| Formula | Symmetry | Case | Functional | Remark | Result |
|---|---|---|---|---|---|
| C54 TiSi2 | Fddd | r2SCAN structure, axes a < b < c | PBEsol | - | ballistic-limit conductance per cross-sectional area, current crossing the (001) plane 0.535 ×10¹⁵ S/m²; ballistic-limit conductance per cross-sectional area, current crossing the (100) plane 0.671 ×10¹⁵ S/m²; ballistic-limit conductance per cross-sectional area, current crossing the (010) plane 0.592 ×10¹⁵ S/m²; ballistic-limit conductance per cross-sectional area, current crossing the (110) plane 0.655 ×10¹⁵ S/m²; ballistic-limit conductance per cross-sectional area, current crossing the (101) plane 0.644 ×10¹⁵ S/m²; ballistic-limit conductance per cross-sectional area, current crossing the (011) plane 0.611 ×10¹⁵ S/m² |
| CaGe | Cmcm | r2SCAN structure, axes c < a < b | r2SCAN | - | ballistic-limit conductance per cross-sectional area, current crossing the (111) plane 0.284 ×10¹⁵ S/m² |
| Li$_{2}$AgSn | F$\bar{4}$3m, No. 216 | r2SCAN-optimized geometry | r2SCAN + spin-orbit coupling | - | ballistic-limit conductance per cross-sectional area, current crossing the (001) plane 0.600 ×10¹⁵ S/m²; ballistic-limit conductance per cross-sectional area, current crossing the (110) plane 0.601 ×10¹⁵ S/m²; ballistic-limit conductance per cross-sectional area, current crossing the (111) plane 0.617 ×10¹⁵ S/m² |
| antiperovskite Sc3InN | Pm-3m | r2SCAN structure | LAK | - | ballistic-limit conductance per cross-sectional area, current crossing the (001) plane 0.403 ×10¹⁵ S/m²; ballistic-limit conductance per cross-sectional area, current crossing the (110) plane 0.377 ×10¹⁵ S/m²; ballistic-limit conductance per cross-sectional area, current crossing the (111) plane 0.376 ×10¹⁵ S/m² |
| Sr2Au6Ga3 | R-3c | r2SCAN structure | PBEsol | - | ballistic-limit conductance per cross-sectional area, current crossing the (0001) plane 0.286 ×10¹⁵ S/m²; ballistic-limit conductance per cross-sectional area, current crossing the (10$\bar{1}$0) plane 0.311 ×10¹⁵ S/m²; ballistic-limit conductance per cross-sectional area, current crossing the (11$\bar{2}$0) plane 0.312 ×10¹⁵ S/m²; ballistic-limit conductance per cross-sectional area, current crossing the (10$\bar{1}$1) plane 0.315 ×10¹⁵ S/m² |
| D0a MoNi$_{3}$ | - | relaxed using the r2SCAN functional, a the shortest axis and b the longest | r2SCAN + spin-orbit coupling | - | ballistic-limit conductance per cross-sectional area, current crossing the (111) plane 0.680 ×10¹⁵ S/m² |
| beta-brass (CuZn) | - | - | r2SCAN | not checked against measurements | ballistic-limit conductance per cross-sectional area, current crossing the (001) plane 1.04 ×10¹⁵ S/m²; ballistic-limit conductance per cross-sectional area, current crossing the (110) plane 1.03 ×10¹⁵ S/m²; ballistic-limit conductance per cross-sectional area, current crossing the (111) plane 1.09 ×10¹⁵ S/m²; mean ballistic G/A, averaged over all planes 1.05 ×10¹⁵ S/m² |
| CuPtAsS2 | Cmc21 | r2SCAN structure, axes a < c < b | r2SCAN + spin-orbit coupling | its Fermi surface is small, so slight doping could change this greatly; it has a gap, or nearly one, in some functional, so may be no metal | ballistic-limit conductance per cross-sectional area, current crossing the (001) plane 0.0146 ×10¹⁵ S/m²; ballistic-limit conductance per cross-sectional area, current crossing the (100) plane 0.0179 ×10¹⁵ S/m²; ballistic-limit conductance per cross-sectional area, current crossing the (010) plane 0.0129 ×10¹⁵ S/m²; ballistic-limit conductance per cross-sectional area, current crossing the (110) plane 0.0178 ×10¹⁵ S/m²; ballistic-limit conductance per cross-sectional area, current crossing the (101) plane 0.0171 ×10¹⁵ S/m²; ballistic-limit conductance per cross-sectional area, current crossing the (011) plane 0.0145 ×10¹⁵ S/m² |